Task: estimate the r²SCAN result for La5Zn4In (P4/mmm).
Answer: states at the Fermi level 0.90 per eV per atom

Q: What does r²SCAN give for Y4Ga12Sn (Im-3m)?
A: The states at the Fermi level is 0.44 per eV per atom.

Task: estimate the r²SCAN result for MnPS (Pmn21).
Answer: states at the Fermi level 0.33 per eV per atom

Task: estimate the r²SCAN result for SrPd9Ga2 (I41/amd).
Answer: states at the Fermi level 0.41 per eV per atom